First-principles data

clean Ru(0001), bis(ethylcyclopentadienyl)ruthenium adsorbed on a full inhibitor layer of butanoic acid (bound by nPrCOOH → C4H7O2* + ½ H2; 6.3 per nm²), surface cell area 1.57 nm² by optB88-vdW//r2SCAN+rVV10 (remark: not checked against measurements) → energy change on adsorption of the intact molecule (negative if bound) -0.74 eV
amorphous Si3N4 with 4.3 NH2 and 4.3 NH per nm², HfI4 adsorbed on a full inhibitor layer of acetylacetone (enol) (bound by Hacac + NH2* → C5H7O2* + NH3; 3.4 per nm²), less one molecule per cell,, 1.16 nm² cell by rev-vdW-DF2//r2SCAN+rVV10 (remark: not checked against measurements; one patch of a glass that a learned potential made; the slab has a lower form) → energy change on adsorption of the intact molecule (negative if bound) -1.44 eV